ScPb2TaO6 (Pmm2, No. 25) by HSE => computed energy band gap 3.52 eV
MoSeTe, freestanding sheet, +1.5% uniaxial strain in its plane, at right angles to a shortest lattice vector by PET-OMat-S (machine-learned potential) => E(ε) − E(0) 1.994 meV atom⁻¹, in-plane uniaxial stress (+ tensile, − compressive) 1.218 N/m
tin ditelluride (Fd-3m, No. 227), +1.5% biaxial strain in the (001) plane by DFT-LDA (remark: doubtful) => E(ε) − E(0) 1.417 meV atom⁻¹
B-α cesium tin iodide, +1.6% uniaxial strain along [001], other dimensions held by r²SCAN => E(ε) − E(0) 1.532 meV atom⁻¹, tension-positive uniaxial stress 0.610 GPa
SmPd2Ga2 (I4/mmm, No. 139), +2% biaxial strain in the (110) plane, other dimensions held by SevenNet-l3i5 (machine-learned potential) (remark: doubtful: it relaxed to a cell whose proportions differ from the given one's by over 8%) => E(ε) − E(0) 9.564 meV atom⁻¹, avg. in-plane stress (+ = tension) 3.769 GPa
ordered Zr0.25Hf0.75O2 (C222, No. 21) by HSE06@PBE => computed minimum direct band gap 6.242 eV
Zr2W2C3 (R3m, No. 160) by PET-OMat-S (machine-learned potential) => GH 102.3 GPa, Young's modulus E in the Hill approximation 269.0 GPa, C11 416.6 GPa, C12 130.3 GPa, C13 166.2 GPa, C33 419.7 GPa
Sc2SeTe2, freestanding sheet, +1.2% uniaxial strain in its plane, at right angles to a shortest lattice vector by GGA-PBEsol (remark: doubtful) => electron affinity 4.78 eV
CuSnO2 (P4mm, No. 99) by PBE+D3(BJ) => density of states N(E) averaged over approximately EF ± 0.2 eV 0.432 states/eV per atom, mean magnitude of the group velocity on the Fermi surface 3.308 10⁵ m/s
PbSi2C3 (Imm2, No. 44), +1.6% uniaxial strain along [010] by GGA-PBE => E(ε) − E(0) 3.242 meV atom⁻¹, tension-positive uniaxial stress 5.162 GPa
GdRu2 (Fd-3m) by PET-OMat-S (machine-learned potential) (remark: not the ground state) => volume per atom 18.1 Å³/atom
rutile tin dioxide, +3.6% shear strain between [001] and [100] by GGA-PBEsol => E(ε) − E(0) 4.398 meV atom⁻¹, shearing stress 3.196 GPa